Computed values

Within HSE06@PBE, NaLiSn4Cl10 [I422] (at 4 GPa) is found to have a calculated band gap of 3.5 eV. Within r2SCAN, rhombohedral BiFeO<sub>3</sub> [R3c, rhombohedral] (+5.4% shear strain between [0001] and [11-20]) is found to have a calculated band gap of 1.9 eV.